Computed values

Calculations on the TaN-terminated TaN(11−21) (ε-TaN structure)/Os(0001) interface with r2SCAN+rVV10 yield a separation work of 3.52 J m⁻², a work of adhesion (limited to the metal's work of cohesion) of 3.52 J m⁻², a contact angle of 91.9 ° and a separation between the metal and substrate slabs of 2.30 Å.
With r2SCAN+rVV10, we obtain for cubic TiN(100)/hexagonal AuSn(10-10), fit 2 an ideal work of separation (W$_{sep}$) of 0.884 J m⁻², a closest atomic contact across the interface of 2.44 Å and a contact potential of -1.52 eV.
Calculations on tetragonal AgIn$_{5}$Se$_{8}$(001)/cubic SiGe(110) with r2SCAN+rVV10 yield an ideal work of separation (W$_{sep}$) of 1.03 J m⁻², a closest atomic contact across the interface of 2.28 Å and an interface dipole Δ of 0.605 eV.
With r2SCAN+rVV10, we obtain for P63/mmc Mg(0001) on Fm-3m TbTe(100) an ideal work of separation (W$_{sep}$) of 0.677 J m⁻², a closest atomic contact across the interface of 3.01 Å and a contact potential of 0.556 eV.
With r2SCAN+rVV10, we obtain for orthorhombic CaTiO$_{3}$(100)/monoclinic InTaO$_{4}$(110) an ideal work of separation (W$_{sep}$) of 1.79 J m⁻², a closest atomic contact across the interface of 1.97 Å and an interface dipole Δ of -0.0770 eV.
Calculations on body-centered cubic K(110)/cubic TaC(100) with r2SCAN+rVV10 yield an ideal work of separation (W$_{sep}$) of 0.675 J m⁻², a closest atomic contact across the interface of 2.97 Å and a contact potential of -1.16 eV.
With r2SCAN+rVV10, we obtain for cubic KMgF$_{3}$(110)/palmierite-type Ba$_{3}$V$_{2}$O$_{8}$(01-12) an ideal work of separation (W$_{sep}$) of 0.965 J m⁻², a closest atomic contact across the interface of 2.11 Å and an interface dipole Δ of 0.514 eV.
Calculations on P63/mcm Y5Si3(0001) on P63/mmc Sr(0001) with r2SCAN+rVV10 yield an ideal work of separation (W$_{sep}$) of 1.30 J m⁻², a closest atomic contact across the interface of 3.16 Å and a contact potential of 0.948 eV.